DFT results

Experiment gives unstrained MgAl2O4 (Fd-3m) a refractive index of 1.72 (mean index). Calculations on MgAl2O4 spinel (ε_biax = -3% in the (110) plane) with HSE06+BSE yield a refractive index at 589 nm including excitonic effects of 1.765.

With LDA, we obtain for Cs2NaAlF6 in Fm-3m an average electronic part of the relative permittivity of 2.322, a static refractive index n(0) averaged over directions of 1.524 and a birefringence (n_e − n_o) of 0.000.

With r2SCAN, we obtain for tetragonal Ti4WPd3 in P4/mmm, No. 123 a heat of formation of -0.4 eV/atom.

With r2SCAN, we obtain for orthorhombic Sc2Ru2Al in Immm, No. 71 (ε_biax = -0.8% in the (001) plane) a unit-cell parameter a of 4.015 Å, a b lattice parameter of 5.531 Å, a lattice parameter c of 7.845 Å, a density of 6.083 g/cm^3, a mean NN distance of 2.598 Å and a minimum distance from Al to its nearest neighbors of 2.520 Å.